First-principles data

tetragonal Bi1 Cu2 Li1 O4 (space group P4/nmm, no. 129) was studied in r²SCAN+U, where its ΔE$_{hull}$ equals 14 meV atom⁻¹, its ρ$_{calc}$ equals 6.72 g/cc and its SOC-corrected formation energy equals -1.191 eV/atom.